Simulation summary

Task: estimate the r2SCAN+rVV10 with HSE06 band edges result for P6/mmm VB2(10-12) on P2/c YTaO4(11-1), fit 2 (remark: this method failed a lab check: a barrier's change between two metals on one substrate).
Answer: n-SBH 1.55 eV and p-SBH 4.08 eV

Q: What does r2SCAN+rVV10 give for Pnnm CrB4(101) on Fm-3m Rh2P(100)?
A: The ideal work of separation (W_sep) is 4.50 J m-2, the shortest interatomic distance across the interface is 2.12 Å and the work function difference (CrB₄ minus Rh₂P) is 0.633 eV.

Q: What does r²SCAN give for HfSi2O6 [C2/c]?
A: The mass per unit volume is 4.82 g cm⁻³, the energy relative to competing phases is 50 meV/atom and the atomisation energy per atom is 6.90 eV/atom.

Task: estimate the r2SCAN+rVV10 with HSE06 band edges result for PtSe2 on Mo0.25W0.75S2 (remark: this method failed a lab check: barrier for holes).
Answer: valence band offset of Mo₀.₂₅W₀.₇₅S₂ with respect to PtSe₂ -0.0798 eV

Task: estimate the r2SCAN+rVV10 with HSE06 band edges result for the monoclinic Cu₂SiS₃(010)/cubic AlSb(110) heterojunction.
Answer: valence band offset of Cu₂SiS₃ with respect to AlSb -0.304 eV and conduction band offset of Cu₂SiS₃ with respect to AlSb 0.648 eV

Q: What does HSE06+SOC give for a Mg₀.₃₁₂₅Zn₀.₆₈₇₅O/Mg₀.₂₅Cd₀.₁₂₅Zn₀.₆₂₅O heterostructure, coherently strained to (101̄0)-oriented GaN (remark: this method failed a lab check: barrier for holes)?
A: The valence band offset of Mg₀.₃₁₂₅Zn₀.₆₈₇₅O with respect to Mg₀.₂₅Cd₀.₁₂₅Zn₀.₆₂₅O is -0.0306 eV.

Q: What does r2SCAN+rVV10 give for cubic Nb₃Ge(100)/orthorhombic GeAsSe(001)?
A: The shortest interatomic distance across the interface is 2.49 Å and the interface dipole potential is -1.67 eV.

Task: estimate the HSE06 result for Ge₄Te₃Se [P2/c, #13].
Answer: calculated smallest valence-to-conduction band separation at the same k-point 0.67 eV and calculated band gap with SOC 0.55 eV